First-principles data

| formula | system | theory | c-axis spontaneous polarization, half the polarization change on switching [μC/cm2] |
|---|---|---|---|
| Y-substituted wurtzite AlN (8.33% of all cation sites) with neighboring c-plane cation layers filled one by one | unstressed, Al44Y4N48 simulation cell, collective (uniform) polarization switching through a layered hexagonal intermediate structure | LDA | 129.9 |